DFT results

Formula  Case  Functional  Remark  EB(Mo 3d5/2) (EF = 0, calibrated to one experimental line) [eV]  ΔBE(Mo 3d5/2) vs. the substrate peak [eV]  Initial-state term of ΔEB(Mo 3d5/2) relative to the substrate line [eV]  Final-state (screening) contribution to the Mo 3d5/2 binding energy shift from the substrate line [eV]
bare Mo(110)  surface Mo atom (bonded to H and 10 Mo, and to 2 C of the adsorbate; 0.1 Å above the adsorbate-free surface's top heavy atom) beside the adsorbed product of the step Et* → CH2=CH2* + H* (earlier: Et is adsorbed alone), coverage 0.89 per nm²  r²SCAN ΔSCF on r²SCAN+rVV10 geometries  the product may have lower forms  227.88  -0.01  0.09  -0.10